Calculations on cubic Y8N7 (space group Fm-3m) (compare: mixture) with PBE against the same mixture yield an E(compound) − E(competing-phase mixture) in DFT-PBE of 8 meV/atom. Calculations on tetragonal CaNi4Ga2 (space group P4_2/mnm) (compare: mixture) with PBE against the same mixture yield an E(compound) − E(competing-phase mixture) in DFT-PBE of 46 meV/atom. Calculations on orthorhombic Y3Cu4Si4 (space group Immm) (compare: mixture) with PBE against the same mixture yield an E(compound) − E(competing-phase mixture) in DFT-PBE of 0.0 meV/atom. Calculations on hexagonal ErOs3B2 (space group P6/mmm) (compare: mixture) with PBE against the same mixture yield an E(compound) − E(competing-phase mixture) in DFT-PBE of 46 meV/atom.